## monoclinic RhAuBi₃ (P2₁/c)
r2SCAN+rVV10 results
mean Bader atomic volume of rhodium: 20.1 Å³
mean Bader atomic volume of gold: 24.6 Å³
mean Bader atomic volume of bismuth: 27.7 Å³

## alpha-Li₅AlO₄
r2SCAN meta-GGA results
mean Bader atomic volume of lithium: 3.0 Å³
mean Bader atomic volume of aluminum: 3.5 Å³
mean Bader atomic volume of oxygen: 18.2 Å³

## cubic TaRhIrCu (F4̄3m)
r2SCAN meta-GGA results
mean Bader atomic volume of tantalum: 11.9 Å³
mean Bader atomic volume of rhodium: 15.9 Å³
mean Bader atomic volume of iridium: 18.8 Å³
mean Bader atomic volume of copper: 10.7 Å³

## CsNaHg2I6 (R-3)
r2SCAN+rVV10 results
mean Bader atomic volume of cesium: 40.1 Å³
mean Bader atomic volume of sodium: 9.9 Å³
mean Bader atomic volume of mercury: 29.5 Å³
mean Bader atomic volume of iodine: 52.0 Å³

## Sn(HF2)F3 (C2/c)
r2SCAN+rVV10 results
mean Bader atomic volume of tin: 9.6 Å³
mean Bader atomic volume of hydrogen: 0.8 Å³
mean Bader atomic volume of fluorine: 14.8 Å³

## cubic LiCo₅Se₈ (F4̄3m)
r2SCAN meta-GGA results
mean Bader atomic volume of lithium: 3.5 Å³
mean Bader atomic volume of cobalt: 11.2 Å³
mean Bader atomic volume of selenium: 24.1 Å³

## β-WB (Cmcm)
r2SCAN meta-GGA results
mean Bader atomic volume of tungsten: 12.8 Å³
mean Bader atomic volume of boron: 7.9 Å³

## tetragonal BaSr₂LaRh (P4/mmm)
r2SCAN meta-GGA results
mean Bader atomic volume of barium: 52.6 Å³
mean Bader atomic volume of strontium: 28.9 Å³
mean Bader atomic volume of lanthanum: 44.5 Å³
mean Bader atomic volume of rhodium: 52.4 Å³

## tetragonal TiVZn₄ (P4/mmm)
r2SCAN meta-GGA results
mean Bader atomic volume of titanium: 11.9 Å³
mean Bader atomic volume of vanadium: 12.3 Å³
mean Bader atomic volume of zinc: 15.3 Å³

## BaAuS6 (P-1)
r2SCAN+rVV10 results
mean Bader atomic volume of barium: 25.6 Å³
mean Bader atomic volume of gold: 21.1 Å³
mean Bader atomic volume of sulfur: 24.6 Å³

## triclinic Ni₂Ge (P1̄)
r2SCAN meta-GGA results
mean Bader atomic volume of nickel: 11.1 Å³
mean Bader atomic volume of germanium: 12.8 Å³

## orthorhombic Sc₃AlC₃ (Pnma)
r2SCAN meta-GGA results
mean Bader atomic volume of scandium: 9.9 Å³
mean Bader atomic volume of aluminum: 4.6 Å³
mean Bader atomic volume of carbon: 18.4 Å³

## tetragonal Ca₂Pt₄GaAl₃ (P4̄m2)
r2SCAN meta-GGA results
mean Bader atomic volume of calcium: 13.5 Å³
mean Bader atomic volume of platinum: 30.9 Å³
mean Bader atomic volume of gallium: 14.9 Å³
mean Bader atomic volume of aluminum: 7.1 Å³

## orthorhombic TiTe (Pnma)
r2SCAN meta-GGA results
mean Bader atomic volume of titanium: 12.6 Å³
mean Bader atomic volume of tellurium: 32.3 Å³

## Mg3Rh2Ga3 (Cmcm)
r2SCAN meta-GGA results
mean Bader atomic volume of magnesium: 6.2 Å³
mean Bader atomic volume of rhodium: 26.0 Å³
mean Bader atomic volume of gallium: 20.4 Å³

## Y5Zn4Ga (P4/mmm)
r2SCAN meta-GGA results
mean Bader atomic volume of yttrium: 17.5 Å³
mean Bader atomic volume of zinc: 27.5 Å³
mean Bader atomic volume of gallium: 29.3 Å³

## hexagonal Co₃Ni₃Pt (P6₃/m)
r2SCAN meta-GGA results
mean Bader atomic volume of cobalt: 10.2 Å³
mean Bader atomic volume of nickel: 10.9 Å³
mean Bader atomic volume of platinum: 16.7 Å³

## orthorhombic WRhIr₄ (Cmmm)
r2SCAN meta-GGA results
mean Bader atomic volume of tungsten: 11.9 Å³
mean Bader atomic volume of rhodium: 13.2 Å³
mean Bader atomic volume of iridium: 15.2 Å³

## YbNi4Tl (F-43m)
r2SCAN meta-GGA results
mean Bader atomic volume of ytterbium: 13.7 Å³
mean Bader atomic volume of nickel: 13.0 Å³
mean Bader atomic volume of thallium: 19.6 Å³

## orthorhombic Y₄NiIr₃ (Pmmm)
r2SCAN meta-GGA results
mean Bader atomic volume of yttrium: 14.1 Å³
mean Bader atomic volume of nickel: 21.1 Å³
mean Bader atomic volume of iridium: 26.8 Å³

## orthorhombic YRu₂Al₁₀ (Cmcm)
r2SCAN meta-GGA results
mean Bader atomic volume of yttrium: 15.7 Å³
mean Bader atomic volume of ruthenium: 37.8 Å³
mean Bader atomic volume of aluminum: 11.8 Å³

## Sr5(PO4)3Cl (P63/m)
r2SCAN meta-GGA results
mean Bader atomic volume of strontium: 16.7 Å³
mean Bader atomic volume of phosphorus: 2.8 Å³
mean Bader atomic volume of oxygen: 15.5 Å³
mean Bader atomic volume of chlorine: 27.1 Å³

## tetragonal La₂MnAu₃Ge₄ (P4̄m2)
r2SCAN meta-GGA results
mean Bader atomic volume of lanthanum: 22.5 Å³
mean Bader atomic volume of manganese: 14.7 Å³
mean Bader atomic volume of gold: 24.1 Å³
mean Bader atomic volume of germanium: 19.1 Å³

## BaVF4 (Cmcm)
r2SCAN+U results
mean Bader atomic volume of barium: 24.3 Å³
mean Bader atomic volume of vanadium: 10.0 Å³
mean Bader atomic volume of fluorine: 14.2 Å³